C4H8N2S4 in C2/m
functional: rVV10
atomic volume: 13.9 Å³ per atom

LiCuZnHfS4 in P222, -2% uniaxial strain along [010]
functional: PET-MAD-S 1.6 (machine-learned potential)
strain energy E_s: 0.847 meV per atom
uniaxial normal stress (compression negative): -0.655 GPa

CuAuAl2Se4 in I-4, at 2 GPa
functional: evGW0@r²SCAN
computed E_g: 1.73 eV

Ta2Ir in I4/mmm, +2% uniaxial strain along [001]
functional: HSE06
density of electronic states g(E) within roughly 0.2 eV on either side of the Fermi level: 0.748 states/eV per atom
average v_F: 4.881 10⁵ m/s

NaRhS2 in P-3m1
functional: LDA
hole effective mass m_h* harmonically averaged over directions: 1.261 m_e
arithmetic mean of the Voigt and Reuss shear moduli: 39.37 GPa
Young's modulus E in the Hill approximation: 101.1 GPa
c11: 160.7 GPa
c12: 61.68 GPa

Ir2Pt7 in P-31m
functional: SevenNet-0 (machine-learned potential)
softest optical mode frequency at q = 0 (negative if unstable): 42.93 cm⁻¹

GaAlS2 in I4/mcm
functional: LDA
atomic volume: 19.1 Å³ per atom

Rb4O8ICl3 in Imm2
functional: r²SCAN
largest O–ligand distance in the first coordination shell: 1.869 Å

Ni3Ir2PtCu9 in Cm
functional: HISS
density of electronic states g(E) within roughly 0.4 eV on either side of the Fermi level: 0.250 states/eV per atom
spin polarization near the Fermi level: -12.67 %
largest local magnetic moment (spin contribution): 1.199 μ_B

CoNi3SiGe in P3m1, at 6 GPa
functional: MACE-MPA-0 (machine-learned potential)
atomic volume: 10.9 Å³ per atom

NiAl2B2 in P4/mbm
functional: HSE06
computed E_g: 0.00 eV

Ta3W3Ti2 in Immm, at 4 GPa
functional: HSE06
density of electronic states g(E) within roughly 0.2 eV on either side of the Fermi level: 0.677 states/eV per atom

InCrGaF6 in C2
functional: HSE06
θ_D from elastic constants: 224.6 K

CaLaNi2Si4 in Amm2
functional: HSE12
density of electronic states g(E) within roughly 0.2 eV on either side of the Fermi level: 0.288 states/eV per atom

Mn2Zr2CSi2 in I4/mmm
functional: r²SCAN
remark: doubtful
softest optical mode frequency at q = 0 (negative if unstable): 132.5 cm⁻¹

Os2Ni9As in P4/mmm
functional: PET-OMat-S (machine-learned potential)
bulk modulus K: 209 GPa

IrSbTe in P2_13, -1% biaxial strain in the (111) plane
functional: MACE-MPA-0+D3(BJ) (machine-learned potential)
strain energy E_s: 3.633 meV per atom
average in-plane stress (tensile positive): -2.717 GPa

Ni7Mg in Fm-3m
functional: PBEsol
bulk modulus K: 190 GPa

FeRhPd2 in P4/mmm, on the lattice of FeRhNi2
functional: v2-sregTM
magnetic moment per atom: 1.07 μB per atom

MgCoAu2B in P4/mmm
functional: BEEF-vdW
formation energy from the elements: 0.04 eV atom⁻¹

GeHF3 in P6_3, at 8 GPa
functional: r²SCANh
computed E_g: 8.46 eV

InCu2Sb in P2_1/m
functional: PBEsol
formation energy from the elements: 0.03 eV atom⁻¹

Mg5CrNi2O8 in P4/mmm
functional: HSE06
density of electronic states g(E) within roughly 0.4 eV on either side of the Fermi level: 0.061 states/eV per atom
spin polarization near the Fermi level: -50.74 %
largest local magnetic moment (spin contribution): 3.176 μ_B

MnMo5 in Cmmm
functional: r²SCAN+rVV10
remark: not the ground state
magnetic moment per atom: 0.42 μB per atom